Computed values

As2P2Te [No. 19]
functional: DD-RSH-CAM with spin-orbit coupling
calculated excess of the smallest direct bandgap over the fundamental bandgap at the DD-RSH-CAM level: 0.28 eV

ScHCl2 [No. 194]
functional: DD-RSH-CAM
calculated excess of the smallest direct bandgap over the fundamental bandgap at the DD-RSH-CAM level: 0.04 eV

Mg3GeSe4 [No. 139]
functional: DD-RSH-CAM with spin-orbit coupling
calculated excess of the smallest direct bandgap over the fundamental bandgap at the DD-RSH-CAM level: 0.20 eV

Ba2ScAlTe5 [Cmc21]
functional: DD-RSH-CAM with spin-orbit coupling
calculated excess of the smallest direct bandgap over the fundamental bandgap at the DD-RSH-CAM level: 0.14 eV

K2CuP [Cmcm]
functional: DD-RSH-CAM with spin-orbit coupling
calculated excess of the smallest direct bandgap over the fundamental bandgap at the DD-RSH-CAM level: 0.14 eV

CsZnSb [P63/mmc]
functional: DD-RSH-CAM with spin-orbit coupling
calculated excess of the smallest direct bandgap over the fundamental bandgap at the DD-RSH-CAM level: 0.17 eV

Tl2BiF5 [P21/m]
functional: DD-RSH-CAM with spin-orbit coupling
calculated excess of the smallest direct bandgap over the fundamental bandgap at the DD-RSH-CAM level: 0.03 eV

K4PbO3 [No. 2]
functional: DD-RSH-CAM with spin-orbit coupling
calculated excess of the smallest direct bandgap over the fundamental bandgap at the DD-RSH-CAM level: 0.07 eV

NaMgAs [No. 129]
functional: DD-RSH-CAM with spin-orbit coupling
calculated excess of the smallest direct bandgap over the fundamental bandgap at the DD-RSH-CAM level: 0.00 eV

Ba2PBr [No. 227]
functional: DD-RSH-CAM with spin-orbit coupling
calculated excess of the smallest direct bandgap over the fundamental bandgap at the DD-RSH-CAM level: 0.00 eV

Mg5TeSe3S [No. 1]
functional: DD-RSH-CAM with spin-orbit coupling
calculated excess of the smallest direct bandgap over the fundamental bandgap at the DD-RSH-CAM level: 0.00 eV

K2NaP [P63/mmc]
functional: DD-RSH-CAM
calculated excess of the smallest direct bandgap over the fundamental bandgap at the DD-RSH-CAM level: 0.00 eV

Rb2NaBiBr6 [No. 225]
functional: DD-RSH-CAM with spin-orbit coupling
calculated excess of the smallest direct bandgap over the fundamental bandgap at the DD-RSH-CAM level: 0.32 eV

MgH(BH4) [No. 19]
functional: DD-RSH-CAM
calculated excess of the smallest direct bandgap over the fundamental bandgap at the DD-RSH-CAM level: 0.00 eV

CuPt-ordered GaAlAs2
functional: DD-RSH-CAM with spin-orbit coupling
calculated excess of the smallest direct bandgap over the fundamental bandgap at the DD-RSH-CAM level: 0.00 eV

Rb2AgAs [No. 63]
functional: DD-RSH-CAM with spin-orbit coupling
calculated excess of the smallest direct bandgap over the fundamental bandgap at the DD-RSH-CAM level: 0.00 eV